r2SCAN+rVV10 predicts that a surface Ru atom (bonded to 9 Ru, and to N of the adsorbate; 1.1 Å below the adsorbate-free surface's top heavy atom) beside intact adsorbed imidazole on Ru(0001) slab with an ordered (2×2) overlayer of O adatoms in threefold hcp positions (¼ monolayer) (coverage 0.99 per nm²) has a smallest bond length d(Ru–Ru) of 2.61 Å, a largest bonded Ru–Ru distance of 2.72 Å and a d(Ru–N_ads) of 2.17 Å.